{"formula": "aqueous equilibrium [NbO(OH)4(H2O)]⁻ + C2H2O4 ⇌ [NbO(C2O4)(OH)2(H2O)]⁻ + 2 H2O", "case": "ligand, in any protonation state: oxalate", "xc": "r2SCAN-D4/SMD//B3LYP-D4 with no outer waters", "remark": "not checked against measurements, and ωB97M-V/SMD's mean absolute error on binding constants is 8.1 log units", "log_10 K (25 °C)": 18.6}
{"formula": "non-crystalline Si₃N₄ with 4.3 surface NH₂ and 4.3 surface NH per square nanometer", "case": "reaction N-H* + Hf(MeCp)2Me(OMe) → N-Hf(MeCp)2Me* + MeOH (Hf(MeCp)2Me(OMe) = methoxo(methyl)bis(methylcyclopentadienyl)hafnium) at a full inhibitor layer of butanal (bound by butanal → C4H8O*; 0.9 per nm²), cell footprint 1.16 nm²", "xc": "HSE06-D3(BJ)//r2SCAN+rVV10", "remark": "not checked against measurements; its edge-sharing tetrahedra may be unusually reactive; one patch of a glass that a learned potential made; the slab has a lower form", "E_TS relative to the separated reactants [eV]": -0.03, "activation energy E_a referenced to the adsorbed state [eV]": 1.18, "ΔE‡ shift of the TS level by the inhibitor (inhibited − uninhibited, best site on each) [eV]": 0.21, "final-state energy with products adsorbed, relative to reactants at infinite separation [eV]": -0.67, "E(separated products) − E(separated reactants) [eV]": -0.21}
{"formula": "C segregant at the N-terminated Rh(111)/WC-type TaN(0001) coincidence interface", "case": "area per solute 1.00 nm², supercell with 16:13 surface cells, rotation angle 13.9°, in-plane strains in TaN of 1.5% and 1.5%", "xc": "DFT (r2SCAN)", "remark": "this method missed its lab check; an idealized interface, with no sites tried inside the TaN; the host has moments that may be an artifact; the fracture surfaces are metastable", "effect of solute on work of separation, per solute atom, Rice-Wang (positive = cohesion-enhancing, negative = embrittling), TaN-side fracture surface carrying the solute [eV]": 0.55, "solute-induced change in the work of separation per unit area, with the solute left on the TaN fracture surface [J m⁻²]": 0.09}
{"formula": "gas-phase dissociative ionization e⁻ + TiPhCl3 → TiCl3 + Ph⁺ + 2 e⁻", "xc": "B2GP-PLYP-D3(BJ)//ωB97X-D3(BJ)", "remark": "not checked against measurements", "thermodynamic threshold energy at 0 K [eV]": 11.09}
{"formula": "bare TiN(100)", "case": "reaction Ru(tmm)(CO)3 → Ru(tmm)(CO)2* + CO* (Ru(tmm)(CO)3 = tricarbonyl(trimethylenemethane)ruthenium) at a full inhibitor layer of methanethiol (bound by MeSH → CH3S* + ½ H2; 6.2 per nm²), less one molecule per cell,, 1.78 nm² cell, gas at 10 Pa", "xc": "transition-state theory on optB88-vdW//r2SCAN+rVV10", "remark": "not checked against measurements; an unconfirmed saddle; other bonds change too; with estimated vibrations", "log10 of the rate constant from the adsorbed state in s⁻¹ at 250 °C": -10.8}
{"formula": "bare non-crystalline InGaZnO₄", "case": "F atom (bonded to Si, and to Ga of the surface) of intact adsorbed SiF4, 0.86 nm⁻² coverage", "xc": "PBEsol ΔSCF on r2SCAN+rVV10 geometries", "remark": "not checked against measurements; one small patch, and a learned potential made the glass", "F 1s core-level shift with respect to Si-bound F in gaseous SiF₄ [eV]": -3.10}
{"formula": "substitutional tin (Sn_Ga) with additional hydrogen near the a-HfO₂/a-InGaZnO₄ heterointerface", "case": "2.9 Å from interface 1 on the amorphous InGaZnO₄ side", "xc": "HISS", "remark": "one site in one model; shallow levels aren't counted", "Fermi-level-independent charge state in the band gap of amorphous InGaZnO₄ [e]": 2}
{"formula": "the gas-phase dissociation PH2(NCO) → PH2 + NCO", "xc": "CCSD(T)//ωB97X-D3(BJ)", "remark": "not checked against measurements", "dissociation energy at 0 K [eV]": 3.54}
{"formula": "H penetration into W(110)", "case": "the most weakly bound atom of an adsorbed layer of 15.8 H atoms/nm² (9 per cell), with the others left on the surface, from its most stable site on the surface to that up to 2.15 Å deep, no tunneling", "xc": "RPBE + harmonic transition-state theory on rescaled rev-vdW-DF2 geometries and vibrations", "remark": "not checked against measurements; rough, as the saddle is mainly a motion of other atoms; the saddle leads to a state with another adatom moved", "log₁₀(k/s⁻¹) at 200 °C": -0.2, "log₁₀(k/s⁻¹) at 300 °C": 2.2, "log₁₀(k/s⁻¹) at 400 °C": 3.8}
{"formula": "Ru(101̄1) slab with a single B-for-Ru substitution at 2.3 Å depth", "xc": "RPBE on rescaled rev-vdW-DF2 geometries", "remark": "the same calculation in rev-vdW-DF2 missed its lab check on pure metals; a host atom moved far off its site", "substitutional impurity formation energy (μ_B set by gaseous BH₃ minus 3/2 H₂, μ_Ru by bulk solid Ru) [eV]": 0.79, "E_seg (vs. equivalent site 4.4 Å deep, negative when this site is preferred) [eV]": -0.25}
{"formula": "a-HfO₂ (6.7 OH/nm²)", "case": "reaction O-H* + MoCl5 → O-MoCl4* + HCl at a full inhibitor layer of butylphosphonic acid (bound by BuPO3H2 + OH* → PC4H10O3* + H2O; 3.3 per nm²), cell footprint 1.19 nm²", "xc": "optB88-vdW//r2SCAN+rVV10", "remark": "not checked against measurements; a higher saddle may lie on the way; an unconfirmed saddle; one patch of a glass that a learned potential made", "E_TS relative to the separated reactants [eV]": 0.16, "activation energy E_a referenced to the adsorbed state [eV]": 0.93, "ΔE‡ shift of the TS level by the inhibitor (inhibited − uninhibited, best site on each) [eV]": 2.05}
{"formula": "aqueous cleavage of the Si-O bond of Si(CH3)-O at a corner of the cage Si4O6, whose other corners bear H (a cluster model of a low-k organosilicate) by water", "case": "competing associative path, not the lowest found, 3 extra explicit waters, pure water", "xc": "ωB97M-V/C-PCM//B3LYP-D4", "remark": "this method missed its lab check", "ΔG‡(25 °C, largest rise from reactants or any earlier minimum) [kJ mol⁻¹]": 107.9}